Computed values

Crystal; Case; Functional; Remark; log10 permeability coefficient (mol m⁻¹ s⁻¹ Pa⁻¹) for that cell at 200 °C, dilute gas; log10 permeability coefficient (mol m⁻¹ s⁻¹ Pa⁻¹) for that cell at 400 °C, dilute gas
low-k organosilicate glass (SiCOH) with a 2:3 CH3:Si ratio (Si₂₇C₁₈O₄₅H₅₄ supercell); one H2O molecule, at one cell's bottleneck, in a ring of 7 Si and 7 O atoms, centred 2.22 Å from the nearest atom of the undisturbed glass, closest contact H to H 1.95 Å; transition-state theory on r2SCAN+rVV10; "not checked against measurements; the glass is a bond-switching model; a lower path may be missing; uncertain by an order of magnitude or more; a real film may be far more permeable"; -16.1; -15.7